At the B2GP-PLYP-D3(BJ)//ωB97X-D3(BJ) level, the gas-phase DEA channel Ti(SiCl3)Cl3 + e⁻ → TiCl3 + SiCl3⁻ (remark: not checked against measurements) shows a thermodynamic threshold energy at 0 K of -0.85 eV.
At the ωB97M-V//ωB97X-D3(BJ) level, the gas-phase dissociative electron attachment e⁻ + HfCl3(StBu) → HfCl3 + StBu⁻ (remark: not checked against measurements) shows a thermodynamic threshold energy at 0 K of 1.91 eV.
According to CCSD(T)//ωB97X-D3(BJ), the gas-phase ion-pair formation e⁻ + Ga(OiPr) → Ga⁺ + OiPr⁻ + e⁻ (remark: not checked against measurements) has a thermodynamic threshold energy at 0 K of 8.38 eV.
According to PBE0-D3(BJ)//ωB97X-D3(BJ), the gas-phase dissociative ionization e⁻ + SnH(OMe)3 → Sn(OMe)3 + H⁺ + 2 e⁻ (remark: not checked against measurements) has a thermodynamic threshold energy at 0 K of 16.45 eV.
According to PBE0-D3(BJ)//ωB97X-D3(BJ), the SeBr2⁻ + O dissociation channel of electron attachment to an isolated SeOBr2 molecule (remark: not checked against measurements) has a thermodynamic threshold energy at 0 K of 0.98 eV.
According to PBE0-D3(BJ)//ωB97X-D3(BJ), the gas-phase dissociative electron attachment e⁻ + SiH3(NSi2H6) → SiH2(NSi2H6) + H⁻ (remark: not checked against measurements) has a thermodynamic threshold energy at 0 K of 3.09 eV.
According to ωB97M-V//ωB97X-D3(BJ), the gas-phase dissociative ionization e⁻ + HfCp2Me → HfCpMe⁺ + Cp + 2 e⁻ (remark: not checked against measurements) has a thermodynamic threshold energy at 0 K of 10.77 eV.
According to r2SCAN-D4//ωB97X-D3(BJ), dissociative electron attachment to gas-phase TaFCl yielding F⁻ and TaCl (remark: not checked against measurements; includes a large, rough spin-orbit shift; a ground state's spin is unsure) has a thermodynamic threshold energy at 0 K of 3.70 eV.